Relaxed structures from a DFT study of a Ge dangling bond (backed by two Ge and one O) near the interface of GeO2 on Ge(001)

They can include metastable forms and reference structures, such as a clean host or a free molecule. Learned potentials proposed many of the starting structures, and made any amorphous part.

A reaction's end (FGe124H7O64), relaxed in r2SCAN:
196
Lattice="11.3532 0 0 0 11.3532 0 0.4811 -0.3806 28.5721" pbc="T T T"
O 5.021 4.8 0.105
H 4.36 9.269 0.062
O 5.793 0.545 0.59
O 3.165 2.815 0.82
O 8.579 8.221 0.782
H 11.15 5.415 1.022
Ge 7.214 1.361 1.307
Ge 2.034 7.431 1.276
Ge 9.762 9.466 1.305
Ge 1.968 1.642 1.438
Ge 4.284 4.015 1.512
Ge 10.185 4.346 1.526
Ge 3.867 9.16 1.486
Ge 7.454 7.105 1.655
Ge 0.196 8.389 2.649
Ge 8.608 11.183 2.643
Ge 2.947 5.627 2.739
Ge 3.053 11.171 2.701
Ge 0.182 2.741 2.757
Ge 5.918 2.777 2.83
Ge 5.738 8.347 2.857
Ge 8.744 5.585 3.02
Ge 10.073 1.252 4.086
Ge 1.524 9.87 4.145
Ge 4.49 1.246 4.157
Ge 1.557 4.192 4.19
Ge 7.192 9.854 4.168
Ge 7.263 4.159 4.315
Ge 4.398 6.898 4.273
Ge 10.219 7.037 4.261
Ge 3.025 2.719 5.532
Ge 8.712 2.678 5.598
Ge 2.963 8.414 5.576
Ge 8.682 8.451 5.566
Ge 0.116 11.247 5.588
Ge 5.816 5.537 5.71
Ge 0.206 5.577 5.682
Ge 5.857 11.248 5.657
Ge 1.572 1.326 6.966
Ge 10.11 4.125 7.026
Ge 7.275 7.02 7.008
Ge 4.405 9.814 7.013
Ge 10.071 9.839 7.044
Ge 7.288 1.302 7.059
Ge 4.399 4.095 7.068
Ge 1.61 7 7.073
Ge 2.982 -0.098 8.391
Ge 0.189 2.726 8.444
Ge 8.675 5.568 8.399
Ge 0.148 8.404 8.449
Ge 5.844 8.412 8.441
Ge 8.682 -0.105 8.495
Ge 5.851 2.705 8.466
Ge 3.012 5.56 8.482
Ge 4.39 1.294 9.847
Ge 7.271 4.173 9.837
Ge 1.594 9.833 9.829
Ge 10.128 1.317 9.886
Ge 1.586 4.138 9.899
Ge 4.452 6.985 9.882
Ge 10.078 6.96 9.85
Ge 7.241 9.827 9.895
Ge 0.208 -0.125 11.273
Ge 5.773 -0.115 11.282
Ge 3.026 2.719 11.312
Ge 8.709 2.792 11.253
Ge 5.853 5.544 11.289
Ge 11.498 5.562 11.286
Ge 3.02 8.437 11.261
Ge 8.662 8.368 11.278
Ge 7.196 1.401 12.572
Ge 1.602 6.996 12.643
Ge 10.143 9.773 12.642
Ge 1.617 1.275 12.723
Ge 4.445 4.15 12.748
Ge 7.233 6.963 12.724
Ge 10.119 4.152 12.756
Ge 4.385 9.835 12.772
Ge 8.62 -0.085 13.809
Ge 11.582 2.696 14.125
Ge 2.979 5.592 14.092
Ge 0.24 8.378 14.126
Ge 5.872 2.734 14.183
Ge 8.686 5.601 14.161
Ge 5.777 8.357 14.15
Ge 3.002 -0.088 14.262
Ge 10.03 1.185 15.288
Ge 7.308 9.873 15.278
Ge 1.613 4.184 15.54
Ge 7.292 4.193 15.616
Ge 4.266 7.019 15.633
Ge 10.152 6.997 15.575
Ge 4.498 1.296 15.68
Ge 1.565 9.803 15.696
Ge 9.148 8.996 16.576
Ge 10.9 10.782 16.702
Ge 8.937 2.763 16.757
Ge 6.041 -0.2 16.868
Ge 5.644 5.476 16.921
Ge 3.307 3.077 16.96
Ge 11.199 5.212 16.952
O 10.449 3.615 17.079
Ge 2.964 8.474 17.263
O 4.535 4.234 17.555
H 6.942 0.636 17.771
O 6.35 6.462 18.23
O 8.335 8.965 18.177
O 10.87 0.233 18.305
O 8.471 2.084 18.345
O 9.59 5.75 18.284
O 2.503 2.522 18.447
F 0.777 5.367 18.436
Ge 4.739 9.75 18.366
O 2.078 7.645 18.62
H 10.015 6.523 18.731
H 9.651 5.048 18.979
O 3.988 -0.244 19.228
O 10.643 7.819 19.379
O 6.827 3.905 19.593
Ge 9.107 8.671 19.709
O 5.484 8.769 19.661
Ge 8.269 2.924 19.845
Ge 6.366 7.265 19.783
Ge 0.974 8.185 19.857
O 1.104 9.926 19.899
Ge 11.059 10.978 19.919
Ge 2.659 2.983 20.12
O 9.732 3.867 20.126
O 3.928 4.167 20.309
O 7.96 7.622 20.483
O 9.615 10.133 20.508
Ge 5.581 4.412 20.743
O 1.256 3.772 20.763
Ge 4.001 0.216 20.899
O 11.391 0.962 20.958
O 5.742 6.136 20.989
O 2.905 1.547 21.083
O 8.08 1.87 21.211
O 5.633 0.684 21.335
Ge 10.997 3.904 21.365
O 1.234 7.639 21.491
O 3.523 10.208 21.869
O 10.818 5.512 21.972
Ge 6.588 1.893 22.143
O 5.943 3.521 22.207
O 5.688 8.4 22.575
Ge 11.189 1.186 22.688
O 10.622 2.842 22.696
Ge 0.39 6.755 22.755
Ge 4.419 9.481 23.17
O 10.05 0.024 23.258
O 3.44 2.844 23.613
O 10.418 7.579 23.6
O 1.274 1.027 23.671
O 7.695 6.4 23.702
O 6.983 1.508 23.777
O 1.67 6.244 23.84
Ge 6.103 7.153 23.763
O 4.651 6.124 23.934
H 3.949 3.561 24.01
O 3.211 8.61 24.084
O 5.016 10.807 24.146
Ge 3.157 6.917 24.515
Ge 2.125 2.251 24.589
Ge 9.228 6.723 24.598
O 7.921 10.332 24.617
Ge 6.552 0.07 24.661
Ge 9.511 -0.283 24.903
O 1.039 3.578 24.905
O 10.068 5.251 25.057
O 6.016 8.209 25.174
O 10.475 9.777 25.548
H 9.471 0.958 25.768
O 2.825 1.507 26.007
Ge 11.24 4.317 25.972
O 8.728 7.614 26.032
O 3.061 6.671 26.245
O 6.41 0.652 26.304
Ge 7.081 7.994 26.529
O 1.695 10.197 26.46
O 10.376 3.006 26.766
O 0.457 7.732 26.887
Ge 11.526 9.449 26.878
Ge 2.655 0.151 27.077
O 0.823 5.117 27.225
O 6.38 6.59 27.285
Ge 1.729 6.627 27.414
O 6.905 9.438 27.5
O 4.186 10.757 27.482
O 8.136 4.361 27.641
Ge 5.928 10.915 27.569
Ge 9.362 3.221 28.199
Ge 6.954 5.4 28.44
O 10.809 9.915 28.409
O 1.771 0.659 28.499
O 8.594 1.653 28.501

A reaction's end (FGe124H7O64), relaxed in r2SCAN:
196
Lattice="11.3532 0 0 0 11.3532 0 0.4811 -0.3806 28.5721" pbc="T T T"
O 5.02 4.776 0.116
H 4.332 9.29 0.057
O 5.771 0.559 0.577
O 3.147 2.815 0.828
O 8.572 8.226 0.791
H 11.134 5.419 1.017
Ge 7.192 1.357 1.31
Ge 2.029 7.426 1.275
Ge 9.756 9.467 1.321
Ge 1.957 1.638 1.448
Ge 4.271 4.007 1.523
Ge 10.171 4.352 1.53
Ge 3.855 9.165 1.485
Ge 7.448 7.105 1.656
Ge 8.593 11.185 2.647
Ge 2.94 5.629 2.742
Ge 0.192 8.386 2.651
Ge 3.045 11.171 2.708
Ge 0.17 2.746 2.757
Ge 5.905 2.773 2.838
Ge 5.73 8.352 2.851
Ge 8.736 5.591 3.026
Ge 10.06 1.259 4.084
Ge 1.514 9.873 4.144
Ge 4.479 1.247 4.164
Ge 1.546 4.197 4.19
Ge 7.18 9.857 4.169
Ge 7.251 4.164 4.311
Ge 4.391 6.905 4.269
Ge 10.212 7.043 4.264
Ge 3.015 2.726 5.532
Ge 8.701 2.688 5.594
Ge 2.957 8.422 5.571
Ge 8.674 8.459 5.565
Ge 0.106 11.254 5.582
Ge 5.808 5.545 5.705
Ge 0.197 5.584 5.683
Ge 5.849 11.252 5.659
Ge 1.561 1.333 6.962
Ge 10.094 4.137 7.021
Ge 7.267 7.028 7.003
Ge 4.395 9.82 7.011
Ge 10.064 9.85 7.04
Ge 7.28 1.312 7.053
Ge 4.391 4.106 7.062
Ge 1.604 7.013 7.066
Ge 2.974 -0.088 8.386
Ge 0.172 2.737 8.429
Ge 8.666 5.584 8.4
Ge 0.145 8.42 8.444
Ge 5.837 8.421 8.433
Ge 8.676 -0.093 8.487
Ge 5.846 2.719 8.458
Ge 3.006 5.575 8.472
Ge 4.388 1.305 9.835
Ge 7.259 4.187 9.835
Ge 10.075 6.981 9.844
Ge 1.588 9.849 9.83
Ge 10.117 1.333 9.877
Ge 1.567 4.154 9.871
Ge 4.445 6.998 9.874
Ge 7.238 9.836 9.88
Ge 8.699 2.805 11.248
Ge 0.196 -0.102 11.266
Ge 5.778 -0.104 11.266
Ge 3.004 2.738 11.271
Ge 5.842 5.561 11.287
Ge 11.492 5.576 11.271
Ge 8.664 8.393 11.271
Ge 3.02 8.451 11.256
Ge 7.192 1.41 12.568
Ge 1.585 7.018 12.63
Ge 10.13 9.813 12.644
Ge 1.616 1.305 12.702
Ge 4.399 4.162 12.712
Ge 10.102 4.183 12.745
Ge 7.239 6.981 12.705
Ge 4.391 9.857 12.755
Ge 8.631 -0.037 13.843
Ge 5.809 2.733 14.125
Ge 11.565 2.719 14.103
Ge 2.972 5.623 14.083
Ge 0.238 8.417 14.103
Ge 5.805 8.387 14.123
Ge 2.994 -0.065 14.227
Ge 8.668 5.615 14.157
Ge 10.071 1.216 15.334
Ge 7.323 9.892 15.293
Ge 1.671 4.131 15.53
Ge 7.216 4.17 15.531
Ge 10.149 7.036 15.54
Ge 4.307 7.04 15.587
Ge 4.503 1.276 15.661
Ge 1.601 9.823 15.657
Ge 9.183 9.023 16.57
Ge 8.856 2.799 16.696
Ge 10.956 10.787 16.717
Ge 11.284 5.27 16.812
Ge 5.653 5.484 16.886
Ge 6.002 11.115 16.883
Ge 3.349 3.047 16.982
O 10.005 4.078 17.052
Ge 2.958 8.421 17.183
O 4.536 4.255 17.533
H 6.881 0.617 17.793
O 6.402 6.444 18.189
O 1.785 7.509 18.189
O 8.426 8.903 18.18
O 10.946 0.174 18.341
O 8.511 2.117 18.305
Ge 4.722 9.685 18.395
O 2.491 2.579 18.466
O 11.452 5.476 18.599
H 10.856 4.783 18.968
H 10.905 6.741 18.965
O 4.051 -0.256 19.237
O 10.809 7.732 19.257
O 6.955 3.981 19.596
O 5.694 8.815 19.61
Ge 9.253 8.504 19.665
O 1.321 9.825 19.692
Ge 8.389 2.976 19.81
Ge 6.443 7.247 19.753
Ge 1.439 8.086 19.884
Ge 11.245 10.797 19.899
Ge 2.736 3.005 20.147
O 9.92 3.807 20.086
O 4.03 4.166 20.258
F 3.11 7.821 20.349
O 8.079 7.47 20.418
O 9.821 9.929 20.486
Ge 5.672 4.428 20.734
O 1.339 3.806 20.8
Ge 4.085 0.226 20.902
O 11.596 0.755 20.973
O 5.792 6.154 20.974
O 3.016 1.577 21.096
O 8.165 1.914 21.171
O 5.729 0.677 21.309
Ge 11.075 3.838 21.432
O 0.808 7.816 21.517
O 3.554 10.265 21.897
Ge 6.68 1.896 22.109
O 10.814 5.399 22.11
O 6.001 3.512 22.186
O 5.703 8.4 22.589
Ge 11.3 1.037 22.671
O 10.692 2.68 22.664
Ge 11.657 6.763 22.788
O 10.148 -0.113 23.239
Ge 4.438 9.492 23.174
O 3.443 2.876 23.646
O 1.355 0.969 23.706
O 7.062 1.496 23.745
O 10.342 7.532 23.683
O 1.651 6.277 23.811
O 7.645 6.347 23.751
Ge 6.075 7.141 23.777
O 4.613 6.127 23.926
H 3.905 3.632 24.029
O 3.214 8.637 24.082
O 5.048 10.816 24.149
Ge 3.129 6.943 24.498
Ge 6.59 0.077 24.643
Ge 2.132 2.252 24.607
O 7.94 10.317 24.6
Ge 9.169 6.663 24.662
Ge 9.543 -0.327 24.875
O 1 3.551 24.886
O 10.004 5.191 25.125
O 5.985 8.196 25.191
O 10.431 9.728 25.608
H 9.526 0.955 25.683
Ge 11.23 4.285 25.988
O 2.812 1.546 26.055
O 8.676 7.559 26.093
O 3.041 6.693 26.231
O 6.442 0.658 26.289
O 1.672 10.216 26.451
Ge 7.034 7.981 26.556
O 10.389 2.974 26.807
O 11.801 7.731 26.945
Ge 11.523 9.447 26.909
Ge 2.646 0.156 27.079
O 0.835 5.099 27.217
O 6.317 6.594 27.333
Ge 1.729 6.616 27.415
O 4.186 10.762 27.45
O 6.881 9.44 27.507
Ge 5.925 10.93 27.548
O 8.125 4.361 27.641
Ge 9.346 3.217 28.21
Ge 6.94 5.392 28.449
O 10.824 9.929 28.445
O 1.77 0.63 28.517
O 8.58 1.652 28.514

A reaction's end (FGe124H7O64), relaxed in r2SCAN:
196
Lattice="11.3532 0 0 0 11.3532 0 0.4811 -0.3806 28.5721" pbc="T T T"
O 4.998 4.824 0.103
H 4.35 9.267 0.052
O 5.81 0.525 0.577
O 3.149 2.829 0.815
O 8.564 8.234 0.777
H 11.134 5.434 1.021
Ge 7.212 1.36 1.303
Ge 2.029 7.426 1.267
Ge 9.754 9.472 1.297
Ge 1.953 1.654 1.429
Ge 4.272 4.026 1.507
Ge 10.17 4.359 1.517
Ge 3.853 9.166 1.475
Ge 7.436 7.114 1.639
Ge 0.186 8.391 2.635
Ge 8.603 11.19 2.643
Ge 0.168 2.755 2.749
Ge 2.937 5.635 2.741
Ge 3.037 11.18 2.689
Ge 5.906 2.781 2.817
Ge 5.724 8.358 2.848
Ge 8.724 5.597 3.008
Ge 4.472 1.258 4.146
Ge 10.059 1.27 4.082
Ge 1.506 9.882 4.132
Ge 1.538 4.205 4.187
Ge 7.175 9.866 4.16
Ge 7.242 4.172 4.302
Ge 4.384 6.914 4.27
Ge 10.199 7.05 4.25
Ge 3.007 2.732 5.526
Ge 8.692 2.698 5.59
Ge 2.945 8.432 5.567
Ge 8.663 8.466 5.559
Ge 0.1 11.261 5.579
Ge 5.838 11.263 5.649
Ge 0.184 5.594 5.676
Ge 5.8 5.551 5.704
Ge 1.55 1.344 6.96
Ge 7.267 1.323 7.048
Ge 10.081 4.15 7.021
Ge 7.253 7.039 7.003
Ge 4.381 9.833 7.006
Ge 10.05 9.86 7.036
Ge 4.38 4.113 7.061
Ge 1.589 7.021 7.063
Ge 2.96 -0.077 8.387
Ge 0.159 2.749 8.431
Ge 8.652 5.598 8.403
Ge 5.817 8.432 8.434
Ge 11.479 8.427 8.441
Ge 8.659 -0.083 8.485
Ge 5.832 2.726 8.459
Ge 2.993 5.583 8.471
Ge 4.369 1.318 9.839
Ge 7.242 4.2 9.836
Ge 1.567 9.855 9.825
Ge 10.098 1.345 9.879
Ge 1.551 4.17 9.877
Ge 4.428 7.004 9.881
Ge 10.053 6.999 9.854
Ge 7.212 9.852 9.882
Ge 5.749 -0.094 11.276
Ge 11.528 -0.1 11.263
Ge 2.992 2.758 11.28
Ge 8.681 2.822 11.25
Ge 5.83 5.571 11.299
Ge 11.474 5.593 11.279
Ge 8.632 8.413 11.281
Ge 2.988 8.453 11.257
Ge 7.16 1.435 12.564
Ge 1.6 1.306 12.689
Ge 4.39 4.177 12.735
Ge 1.559 7.03 12.655
Ge 7.224 6.991 12.727
Ge 10.098 9.832 12.654
Ge 10.087 4.199 12.752
Ge 4.359 9.846 12.757
Ge 8.602 0.001 13.841
Ge 11.553 2.72 14.087
Ge 2.951 5.633 14.107
Ge 5.753 8.373 14.146
Ge 11.534 8.417 14.124
Ge 2.968 -0.064 14.22
Ge 5.809 2.755 14.153
Ge 8.664 5.633 14.184
Ge 10.005 1.3 15.337
Ge 7.287 9.904 15.257
Ge 1.641 4.122 15.527
Ge 4.478 1.269 15.649
Ge 7.173 4.248 15.563
Ge 10.129 7.042 15.622
Ge 1.481 9.897 15.644
Ge 4.227 7.066 15.658
Ge 9.106 9.038 16.583
Ge 8.847 2.913 16.733
Ge 10.833 10.851 16.722
Ge 6.01 -0.211 16.867
Ge 11.302 5.256 16.874
Ge 3.325 3.013 16.978
Ge 5.593 5.513 16.971
O 10.003 4.145 17.242
Ge 2.877 8.577 17.169
O 4.628 4.099 17.51
H 6.886 0.654 17.769
O 8.255 9.006 18.148
O 6.583 6.333 18.214
O 10.823 0.25 18.341
O 8.46 2.109 18.271
Ge 4.694 9.732 18.35
O 1.875 7.673 18.418
O 2.48 2.541 18.472
F 0.609 5.411 18.484
O 4.011 6.35 18.992
H 3.137 6.792 18.956
O 10.504 7.683 19.244
O 3.968 11.092 19.23
H 3.84 5.479 19.403
O 6.871 3.845 19.635
O 5.462 8.723 19.593
Ge 6.257 7.163 19.741
Ge 0.783 8.1 19.741
Ge 9.021 8.561 19.655
Ge 8.357 2.915 19.809
O 1.006 9.829 19.835
Ge 10.983 10.903 19.928
O 9.828 3.795 20.084
Ge 2.673 2.92 20.166
O 4.017 4.049 20.326
O 7.848 7.581 20.449
O 9.566 10.013 20.487
O 1.313 3.772 20.815
Ge 5.675 4.323 20.825
Ge 4.028 0.167 20.908
O 11.408 0.858 20.972
O 2.922 1.489 21.115
O 8.145 1.79 21.132
O 5.805 6.046 21.058
O 5.673 0.612 21.312
O 1.175 7.504 21.337
Ge 11.013 3.854 21.359
O 3.529 10.166 21.87
O 10.786 5.421 22.048
Ge 6.688 1.783 22.103
O 6.007 3.397 22.261
O 5.678 8.358 22.538
Ge 11.187 1.12 22.691
O 10.647 2.778 22.689
Ge 11.732 6.712 22.7
Ge 4.431 9.44 23.168
O 10.039 -0.037 23.255
O 3.419 2.819 23.598
O 10.428 7.558 23.564
O 1.262 0.975 23.694
O 7.108 1.378 23.726
O 7.705 6.361 23.677
Ge 6.109 7.106 23.715
O 1.685 6.237 23.77
O 4.652 6.084 23.908
H 3.952 3.505 24.019
O 3.221 8.583 24.087
O 5.043 10.772 24.127
Ge 3.16 6.882 24.486
Ge 2.11 2.222 24.581
Ge 9.238 6.705 24.565
Ge 6.591 -0.002 24.65
O 7.944 10.239 24.665
O 1.039 3.559 24.899
Ge 9.53 11.007 24.908
O 10.068 5.243 25.069
O 6.015 8.171 25.125
O 10.533 9.734 25.527
H 9.485 0.893 25.776
O 2.821 1.489 26.001
Ge 11.238 4.297 25.964
O 8.73 7.601 25.996
O 3.048 6.624 26.215
O 6.424 0.628 26.275
Ge 7.08 7.98 26.482
O 1.729 10.151 26.498
O 10.365 2.992 26.76
O 0.456 7.703 26.921
Ge 11.545 9.42 26.887
Ge 2.657 0.143 27.081
O 0.825 5.084 27.226
O 6.379 6.579 27.249
Ge 1.737 6.592 27.406
O 6.882 9.41 27.472
O 4.195 10.775 27.497
O 8.114 4.345 27.64
Ge 5.938 10.906 27.553
Ge 9.355 3.219 28.191
Ge 6.941 5.406 28.422
O 10.796 9.914 28.396
O 1.761 0.665 28.491
O 8.599 1.648 28.503

A reaction's end (FGe124H7O64), relaxed in r2SCAN:
196
Lattice="11.3532 0 0 0 11.3532 0 0.4811 -0.3806 28.5721" pbc="T T T"
H 4.341 9.272 0.046
O 5.008 4.806 0.095
O 5.777 0.572 0.577
O 3.155 2.814 0.81
O 8.565 8.215 0.779
H 11.143 5.413 1.014
Ge 7.206 1.363 1.301
Ge 2.021 7.428 1.27
Ge 9.748 9.463 1.296
Ge 1.959 1.639 1.424
Ge 4.275 4.014 1.501
Ge 10.177 4.344 1.52
Ge 3.856 9.157 1.472
Ge 7.443 7.097 1.653
Ge 0.186 8.386 2.642
Ge 8.595 11.177 2.636
Ge 0.174 2.734 2.746
Ge 2.937 5.622 2.73
Ge 3.045 11.165 2.689
Ge 5.91 2.777 2.824
Ge 5.726 8.342 2.847
Ge 8.737 5.579 3.017
Ge 4.485 1.238 4.146
Ge 10.066 1.244 4.077
Ge 1.518 9.863 4.137
Ge 1.551 4.181 4.179
Ge 7.183 9.844 4.159
Ge 7.257 4.152 4.311
Ge 4.391 6.89 4.264
Ge 10.214 7.029 4.255
Ge 3.019 2.707 5.523
Ge 8.707 2.668 5.592
Ge 2.957 8.403 5.569
Ge 8.674 8.44 5.558
Ge 0.109 11.237 5.58
Ge 5.85 11.236 5.648
Ge 5.808 5.528 5.703
Ge 0.202 5.563 5.673
Ge 1.568 1.312 6.958
Ge 7.285 1.286 7.05
Ge 10.108 4.112 7.019
Ge 7.27 7.007 7.002
Ge 4.402 9.799 7.006
Ge 10.066 9.825 7.036
Ge 4.395 4.081 7.059
Ge 1.607 6.982 7.064
Ge 0.184 2.708 8.438
Ge 8.673 5.555 8.392
Ge 0.143 8.384 8.436
Ge 5.841 8.398 8.437
Ge 2.978 11.239 8.383
Ge 5.847 2.688 8.454
Ge 3.01 5.543 8.477
Ge 8.678 11.231 8.488
Ge 4.391 1.274 9.837
Ge 7.273 4.15 9.822
Ge 10.073 6.948 9.847
Ge 1.593 9.805 9.814
Ge 10.128 1.292 9.881
Ge 1.583 4.117 9.892
Ge 4.454 6.964 9.878
Ge 7.24 9.81 9.893
Ge 8.701 2.764 11.242
Ge 5.772 -0.133 11.279
Ge 3.027 2.696 11.302
Ge 5.868 5.523 11.278
Ge 11.491 5.541 11.275
Ge 3.017 8.414 11.253
Ge 8.664 8.359 11.284
Ge 0.204 11.187 11.261
Ge 7.196 1.377 12.577
Ge 1.585 6.982 12.63
Ge 1.628 1.222 12.699
Ge 4.459 4.125 12.725
Ge 10.103 4.133 12.74
Ge 7.242 6.941 12.722
Ge 10.144 9.757 12.665
Ge 4.383 9.811 12.764
Ge 8.624 -0.091 13.837
Ge 2.995 5.58 14.043
Ge 11.559 2.633 14.06
Ge 5.777 8.334 14.139
Ge 11.584 8.337 14.147
Ge 5.873 2.714 14.182
Ge 8.692 5.585 14.17
Ge 3.002 -0.129 14.269
Ge 10.037 1.183 15.326
Ge 7.328 9.82 15.283
Ge 1.683 4.057 15.408
Ge 7.29 4.176 15.616
Ge 10.176 6.925 15.619
Ge 4.264 6.987 15.614
Ge 4.527 1.242 15.675
Ge 1.563 9.765 15.716
Ge 9.162 8.924 16.585
Ge 10.888 10.742 16.709
Ge 8.972 2.818 16.769
Ge 11.412 5.143 16.827
Ge 3.317 3.006 16.942
Ge 5.623 5.45 16.917
Ge 6.073 11.108 16.876
O 10.369 3.781 17.22
Ge 2.992 8.442 17.278
O 4.483 4.222 17.527
H 6.975 0.608 17.764
O 6.146 6.541 18.22
O 8.359 8.869 18.179
O 10.803 0.188 18.307
O 8.468 2.144 18.341
O 2.473 2.488 18.416
O 0.795 5.325 18.414
F 8.935 5.802 18.409
H 1.439 6.062 18.431
Ge 4.764 9.729 18.392
O 2.112 7.589 18.665
H 9.397 5.285 19.068
O 3.991 -0.25 19.207
O 10.7 7.675 19.362
O 6.749 3.93 19.561
Ge 9.165 8.486 19.679
O 5.514 8.8 19.712
Ge 8.235 3.016 19.819
Ge 6.346 7.259 19.805
O 1.105 9.904 19.826
Ge 0.957 8.168 19.883
Ge 11.017 10.907 19.911
Ge 2.615 2.969 20.088
O 9.65 4.035 20.121
O 3.861 4.181 20.277
O 7.951 7.544 20.495
O 9.64 9.972 20.496
Ge 5.512 4.421 20.73
O 1.206 3.716 20.757
Ge 4.002 0.219 20.878
O 11.345 0.908 20.927
O 5.682 6.139 20.998
O 2.9 1.545 21.056
O 8.063 1.942 21.174
O 5.635 0.687 21.309
Ge 10.95 3.953 21.328
O 1.253 7.679 21.532
O 3.525 10.212 21.851
O 10.842 5.536 22.004
Ge 6.577 1.91 22.112
O 5.882 3.518 22.184
Ge 11.134 1.202 22.641
O 10.549 2.85 22.619
O 5.691 8.409 22.581
Ge 0.404 6.781 22.785
O 9.997 0.051 23.24
Ge 4.419 9.494 23.157
O 1.221 1.041 23.623
O 3.405 2.839 23.598
O 10.427 7.597 23.628
O 6.986 1.517 23.744
O 7.695 6.42 23.72
Ge 6.104 7.172 23.779
O 1.676 6.262 23.876
H 3.924 3.538 24.013
O 4.654 6.142 23.958
O 3.213 8.631 24.082
O 5.012 10.827 24.127
Ge 3.165 6.944 24.534
Ge 6.547 0.09 24.643
Ge 2.078 2.246 24.557
Ge 9.228 6.745 24.614
O 7.911 10.344 24.632
Ge 9.502 -0.265 24.896
O 0.989 3.573 24.865
O 10.046 5.266 25.083
O 6.012 8.233 25.185
O 10.493 9.806 25.523
H 9.47 0.971 25.769
O 2.763 1.489 25.976
Ge 11.23 4.322 25.965
O 8.728 7.648 26.043
O 6.396 0.677 26.285
O 3.065 6.72 26.268
Ge 7.079 8.018 26.538
O 1.706 10.148 26.491
O 10.373 3.011 26.767
O 11.773 7.718 26.892
Ge 11.508 9.44 26.87
Ge 2.634 0.144 27.064
O 0.847 5.105 27.205
O 6.382 6.606 27.287
Ge 1.716 6.635 27.412
O 6.895 9.461 27.509
O 4.178 10.781 27.472
O 8.122 4.358 27.635
Ge 5.918 10.941 27.554
Ge 9.354 3.223 28.194
Ge 6.945 5.402 28.433
O 10.778 9.913 28.395
O 1.756 0.663 28.486
O 8.594 1.652 28.499
